First-principles data

Formula & Space group & Functional & G [GPa] & Young's modulus E [GPa] \\
\hline
monoclinic VAgCs$_{2}$TeS$_{3}$ & Cc & r²SCAN & 4 & 12 \\
tetragonal ordered GaSb$_{0.5}$P$_{0.5}$ & I$\bar{4}$2d & r2SCAN+rVV10 & 45 & 112 \\
orthorhombic MoMnO$_{4}$ & Cmcm & r²SCAN & 34 & 85 \\
N2S4O2 & P-1 & r2SCAN+rVV10 & 7 & 18 \\
monoclinic YLuCs$_{2}$Si$_{2}$S$_{8}$ & P2$_{1}$ & r²SCAN & 14 & 36 \\
monoclinic RhY$_{3}$C$_{4}$ & C2/m & r2SCAN+rVV10 & 43 & 116 \\
orthorhombic TaK$_{3}$Te$_{4}$ & Cmc2$_{1}$ & r2SCAN+rVV10 & 4 & 12 \\
tetragonal BiBa$_{2}$RbO & P4/mmm & r2SCAN+rVV10 & 25 & 62 \\
orthorhombic Al$_{2}$InScO$_{6}$ & Pmc2$_{1}$ & r²SCAN & 122 & 311 \\
Cs2LaNdSe4 & P2/m & r2SCAN+rVV10 & 21 & 53 \\
tetragonal Bi$_{4}$Nb$_{5}$ & I4/m & r²SCAN & 33 & 88 \\
monoclinic CoFe$_{3}$B$_{8}$ & Pm & r²SCAN & 220 & 535 \\
hexagonal Ca$_{2}$BaH$_{6}$ & P$\bar{6}$2m & r²SCAN & 29 & 70 \\
triclinic KAsO$_{3}$ & P$\bar{1}$ & r²SCAN & 11 & 27 \\
TiSiSe & P4/nmm & PBEsol & 86 & 210 \\
cubic Ga$_{4}$Re$_{25}$ & I$\bar{4}$3m & r²SCAN & 74 & 207 \\
orthorhombic SnMg$_{14}$Te$_{16}$ & Imm2 & r2SCAN+rVV10 & 13 & 34 \\
triclinic Ti$_{9}$NiO$_{15}$ & P$\bar{1}$ & r²SCAN & 87 & 232 \\
rhombohedral Al$_{3}$Ni$_{4}$Si$_{2}$ & R$\bar{3}$m & r²SCAN & 72 & 188 \\
monoclinic WCrO$_{6}$ & C2/m & r2SCAN+rVV10 & 42 & 94 \\
monoclinic Sn$_{7}$Ti$_{3}$ScSbO$_{16}$ & P2/m & r²SCAN & 22 & 59 \\
orthorhombic Fe$_{4}$LaCaBa$_{2}$O$_{10}$ & Pmmm & r2SCAN+U & 73 & 186 \\
tetragonal ordered Sn$_{0.125}$Ge$_{0.5}$Si$_{0.375}$ & I$\bar{4}$2m & r2SCAN+rVV10 & 55 & 134 \\
orthorhombic Al$_{2}$RbCs$_{2}$AsSe$_{3}$ & P2$_{1}$2$_{1}$2$_{1}$ & r2SCAN+rVV10 & 10 & 26 \\
hexagonal SnZr$_{2}$ & P6$_{3}$/mmc & r²SCAN & 59 & 151 \\
tetragonal AlMg$_{2}$Gd$_{3}$Si$_{2}$O$_{12}$ & I4$_{1}$/acd & r²SCAN & 92 & 233 \\
HoPaO4 & P42/mmc & r²SCAN & 93 & 245 \\
Ba5O4Te & Cmcm & r²SCAN & 15 & 39 \\
SrZnO2 & P4/mmm & r²SCAN & 60 & 153 \\
hexagonal Bi$_{3}$Tl$_{3}$Au$_{2}$Ni & P$\bar{6}$2m & PBEsol & 20 & 55 \\
monoclinic ZrCaK$_{2}$Te$_{4}$ & P2/m & r2SCAN+rVV10 & 19 & 48 \\
Nb3MoCrSiB2 & Fmm2 & r²SCAN & 164 & 405 \\